Calculated properties

cubic TaCrF6 (#225) was studied in PBEsol (remark: doubtful: two programs disagree under PBEsol), where its net spin moment equals 0.51 μ_B/atom.

Within PBEsol, tetragonal Cs2SCl4IBr (#107) is found to have a formation enthalpy of -1.08 eV per atom.

tetragonal AlTi4Ge (#97) was studied in LDA, where its density of states N(E) averaged over approximately E_F ± 0.2 eV equals 0.844 states/eV per atom.

rhombohedral SnMgPb2Te4 (#166) was studied in PBEsol, where its Debye temperature Θ_D from the average sound velocity equals 197.1 K.

Within PET-MAD-S 1.6 (machine-learned potential), tetragonal TiHf2Hg (#123) (in the MgHf2Ti lattice) (remark: without LO-TO splitting) is found to have a highest-frequency Γ mode without LO–TO splitting of 194 cm^-1.

monoclinic ordered Ga0.5Al0.25In0.25As0.75Sb0.25 (#8) ((100)-plane biaxial strain: -1%) was studied in GW (G₀W₀@HSE06), where its theoretical band gap equals 1.28 eV.

Within LDA, Ga5AlP4Sb2 (Pmm2) (remark: doubtful: it includes the strain energy of another functional's geometry) is found to have a formation enthalpy of -0.29 eV per atom.

hexagonal Ga2NiZr6 (#189) was studied in OFR2, where its density of states N(E) averaged over approximately E_F ± 0.2 eV equals 1.126 states/eV per atom.

monoclinic La2AsTe (#12) was studied in N12, where its density of states N(E) averaged over approximately E_F ± 0.4 eV equals 0.626 states/eV per atom.

tetragonal AuIrHf4 (#123) (+1% uniaxial strain parallel to [001]) was studied in r2SCAN, where its strain averaged over the two transverse directions equals -0.366 %.

NaInSTe (Cc) was studied in r2SCAN, where its frequency of the lowest Γ-point optical mode (negative values denote imaginary frequencies) equals 43.67 cm^-1, its average electronic part of the relative permittivity equals 5.070 and its polarization-averaged long-wavelength refractive index equals 2.252.

ZrTiTe4 (C2/m) (+2.4% uniaxial strain along [100], other dimensions held) was studied in HSE06+D3(BJ), where its theoretical band gap equals 0.00 eV.

Within PET-MAD-S 1.6 (machine-learned potential), orthorhombic magnesium sesquicarbide (#58) (strained +4.5% in shear between [001] and [010]) is found to have a strain energy of 2.197 meV atom⁻¹ and a tangential stress of 1.228 GPa.

cubic Ag5Y (#216) was studied in HSE06, where its formation enthalpy equals -0.17 eV per atom.

Within LDA, CsI2 (C2/m) is found to have an average volume per atom of 48.3 Å^3/atom.

Within r2SCAN, monoclinic CaK2IBr3 (#8) (+2% uniaxial strain parallel to [010]) (remark: without LO-TO splitting) is found to have a highest-frequency Γ mode without LO–TO splitting of 200 cm^-1.